## monoclinic TaNbMo<sub>2</sub>C<sub>4</sub> (space group #8)
r²SCAN results
volume: 10.9 Å³/atom

## monoclinic MgCd<sub>3</sub>Zn<sub>2</sub>S<sub>6</sub> (space group #8)
PET-OMat-S (machine-learned potential) results
volume: 23.6 Å³/atom

## La4Ti2N4Te3S (space group Amm2)
HSE results
volume: 20.8 Å³/atom

## B5P2AsBiSb (space group P1)
r²SCAN results
volume: 14.7 Å³/atom

## Ba3Os2RuRh3P6 (space group F222)
GGA-PBEsol results
volume: 19.4 Å³/atom

## orthorhombic CoAgAl<sub>2</sub> (space group #67)
r²SCAN results
volume: 13.7 Å³/atom

## triclinic PbBiAsO<sub>5</sub> (space group #2)
GGA-PBEsol results
volume: 15.9 Å³/atom

## monoclinic HfNi<sub>2</sub>Te<sub>3</sub> (space group #12)
r²SCAN results
volume: 23.3 Å³/atom